Crystal  Space group  System  Theory  Calculated band gap [eV]  experiment
Ti2BN  Cmcm  (100) surface, 6.2 Å film  HSE12s  0.00  -
MgSnO3  R3c  (11-20) surface, 10.5 Å film  HSE06 hybrid DFT  2.79  MgSnO3 (phase not stated): optical gap 3.38 eV (film, direct allowed, spray-deposited from 1:1 Mg:Sn solution, annealed at 500 C, Tauc plot)
Ge2 Ni3 Sr1  P63/mmc  -  HSE06 hybrid DFT  0.00  -
Al3 Cu3 Ir2  P3m1  (11-20) surface plane, 6.2 Å film  HSE06 hybrid DFT  0.00  -